Within MEAM (force field), NiFe₂ (Immm) ((010) biaxial strain, ε = +1%) (remark: doubtful: it relaxed to a cell whose proportions differ from the given one's by over 8%) is found to have an E(ε) − E(0) of 1.641 meV atom⁻¹ and an average in-plane stress (tensile positive) of 2.169 GPa.
B19 PtMo (+0.5% strain applied along the [100] axis) was studied in MEAM (force field), where its E(ε) − E(0) equals 0.403 meV atom⁻¹ and its σ_uniaxial (tensile > 0) equals 1.742 GPa.
B4BiAsSb2 (Amm2) (-1.6% biaxial strain in the (001) plane) was studied in PET-OMat-S (machine-learned potential), where its E(ε) − E(0) equals 5.943 meV atom⁻¹ and its average in-plane stress (tensile positive) equals -3.393 GPa.
Within DFT-r2SCAN, BaCa2GaO4F (I4/mcm) (-1% biaxial strain in the (001) plane) is found to have an E(ε) − E(0) of 2.189 meV atom⁻¹ and an average in-plane stress (tensile positive) of -2.244 GPa.
Within DFT-PBEsol, AgCuIn2S4 (I-42m) (+3.38% shear strain between [001] and [110]) is found to have an E(ε) − E(0) of 2.324 meV atom⁻¹ and a shear component of the stress tensor of 0.996 GPa.
fluorite-type neptunium dihydride ((001) plane strained biaxially by +2.4%, remaining dimensions unchanged) was studied in DFT-r2SCAN (remark: not the ground state; doubtful: the cells may be in different spin or electronic states, so their differences needn't come from the stated change), where its E(ε) − E(0) equals 7.145 meV atom⁻¹ and its average in-plane stress (tensile positive) equals 4.014 GPa.
CoIrZr₂ (R-3m) (applied [110]–[001] shear of +0.75%) was studied in MACE-MPA-0 (machine-learned potential), where its E(ε) − E(0) equals 0.129 meV atom⁻¹ and its shear component of the stress tensor equals 0.320 GPa.
Within SevenNet-0 (machine-learned potential), Zr3As4 (I-43d) (-0.8% uniaxial strain along [001]) is found to have an E(ε) − E(0) of 0.410 meV atom⁻¹ and a σ_uniaxial (tensile > 0) of -0.903 GPa.
Within DFT-r2SCAN, indium pyrosilicate (In₂Si₂O₇) (C2/m) (-1.6% strain applied along the [001] axis) is found to have an E(ε) − E(0) of 1.658 meV atom⁻¹ and a σ_uniaxial (tensile > 0) of -2.413 GPa.
Ag₂Nb (P6/mmm) (applied [0001]–[1-100] shear of +2.25%) was studied in PET-MAD-S 1.6 (machine-learned potential), where its E(ε) − E(0) equals 0.629 meV atom⁻¹ and its shear component of the stress tensor equals 0.530 GPa.
Al₈PAs₃Sb₄ (C2) (uniaxial [010] strain of +1.5%, laterally clamped) was studied in MACE-MPA-0 (machine-learned potential), where its E(ε) − E(0) equals 1.596 meV atom⁻¹ and its σ_uniaxial (tensile > 0) equals 1.322 GPa.
Within EAM (force field), MgZr2Pt9 (P4/mmm) (+1% biaxial strain in the (110) plane) is found to have an E(ε) − E(0) of 0.645 meV atom⁻¹ and an average in-plane stress (tensile positive) of 0.651 GPa.
Within DFT-r2SCAN, Ag₅LaSe₄ (C2/m) ((100) biaxial strain, ε = +0.8%) is found to have an E(ε) − E(0) of 0.493 meV atom⁻¹ and an average in-plane stress (tensile positive) of 0.421 GPa.
Al₆Co₆Ti (Immm) ((001) biaxial strain, ε = -1%) was studied in SevenNet-l3i5 (machine-learned potential), where its E(ε) − E(0) equals 2.319 meV atom⁻¹ and its average in-plane stress (tensile positive) equals -2.954 GPa.
Fe₄PdCo₂ (I4mm) ((110) plane strained biaxially by +1.6%, remaining dimensions unchanged) was studied in EAM (force field), where its E(ε) − E(0) equals 7.566 meV atom⁻¹ and its average in-plane stress (tensile positive) equals 6.108 GPa.
Within PET-OMAD-S (machine-learned potential), RuPtP (F-43m) (+1% biaxial strain in the (110) plane, other dimensions held) is found to have an E(ε) − E(0) of 4.708 meV atom⁻¹ and an average in-plane stress (tensile positive) of 5.123 GPa.
zinc-blende mercury(II) sulfide ((001) biaxial strain, ε = +1.5%) was studied in Stillinger-Weber (force field), where its E(ε) − E(0) equals 2.766 meV atom⁻¹ and its average in-plane stress (tensile positive) equals 1.164 GPa.
Within DFT-PBEsol, cadmium germanium diphosphide chalcopyrite ((001) biaxial strain, ε = +4.5%) is found to have an E(ε) − E(0) of 24.08 meV atom⁻¹ and an average in-plane stress (tensile positive) of 3.693 GPa.
Within PET-MAD-S 1.6 (machine-learned potential), Nb₅TaP₆ (Amm2) ((100) biaxial strain, ε = -2%) is found to have an E(ε) − E(0) of 11.04 meV atom⁻¹ and an average in-plane stress (tensile positive) of -5.725 GPa.
ordered In₀.₇₅Ga₀.₂₅P (Amm2) ((001) plane strained biaxially by +2.25%, remaining dimensions unchanged) was studied in DFT-PBEsol, where its E(ε) − E(0) equals 10.97 meV atom⁻¹ and its average in-plane stress (tensile positive) equals 3.152 GPa.
WNi7 (P-6m2) (+3% uniaxial strain along [1-100], other dimensions held) was studied in EAM (force field), where its E(ε) − E(0) equals 6.642 meV atom⁻¹ and its σ_uniaxial (tensile > 0) equals 5.856 GPa.
B8 magnesium telluride ((0001) plane strained biaxially by +4.5%, remaining dimensions unchanged) was studied in PET-OMAD-S (machine-learned potential), where its E(ε) − E(0) equals 34.11 meV atom⁻¹ and its average in-plane stress (tensile positive) equals 4.281 GPa.
C6H4Br2O2S (Pc) (+1% biaxial strain in the (001) plane) was studied in PET-MAD-S 1.6+D3(BJ) (machine-learned potential), where its E(ε) − E(0) equals 0.157 meV atom⁻¹ and its average in-plane stress (tensile positive) equals 0.204 GPa.
VNb5Sn2 (P-4m2) (-0.8% biaxial strain in the (100) plane) was studied in PET-OMat-S (machine-learned potential), where its E(ε) − E(0) equals 1.344 meV atom⁻¹ and its average in-plane stress (tensile positive) equals -1.311 GPa.
Within PET-MAD-S 1.6 (machine-learned potential), Zn3Sb2 (C2/m) (+1.2% biaxial strain in the (010) plane) is found to have an E(ε) − E(0) of 1.774 meV atom⁻¹ and an average in-plane stress (tensile positive) of 0.924 GPa.
Within MACE-MPA-0 (machine-learned potential), Fe2Co2Cu5Au3 (Cm) (-0.5% biaxial strain in the (001) plane) is found to have an E(ε) − E(0) of 0.309 meV atom⁻¹ and an average in-plane stress (tensile positive) of -0.745 GPa.
Hg₄ZnSe₂Te₃ (I-4m2) ((001) plane strained biaxially by +1%, remaining dimensions unchanged) was studied in DFT-r2SCAN, where its E(ε) − E(0) equals 1.796 meV atom⁻¹ and its average in-plane stress (tensile positive) equals 0.924 GPa.
D019 Co₃W ((0001) biaxial strain, ε = -1.2%) was studied in EAM (force field), where its E(ε) − E(0) equals 4.589 meV atom⁻¹ and its average in-plane stress (tensile positive) equals -5.212 GPa.
Within MACE-MPA-0 (machine-learned potential), Nb₂Y₅O₁₂ (C2/m) ((001) biaxial strain, ε = -2%) is found to have an E(ε) − E(0) of 9.573 meV atom⁻¹ and an average in-plane stress (tensile positive) of -5.789 GPa.
Pt₂TiS₅Se (Cm) (+0.75% strain applied along the [100] axis) was studied in rev-vdW-DF2, where its E(ε) − E(0) equals 0.029 meV atom⁻¹ and its σ_uniaxial (tensile > 0) equals 0.194 GPa.
rhombohedral indium sesquioxide (-4.5% strain applied along the [1-100] axis) was studied in PET-MAD-S 1.6+D3(BJ) (machine-learned potential), where its E(ε) − E(0) equals 16.86 meV atom⁻¹ and its σ_uniaxial (tensile > 0) equals -9.364 GPa.
Within r²SCAN+rVV10, ordered GeSe₀.₂₅Te₀.₇₅ (Pm) (+1.6% strain applied along the [100] axis) is found to have an E(ε) − E(0) of 9.919 meV atom⁻¹ and a σ_uniaxial (tensile > 0) of 0.947 GPa.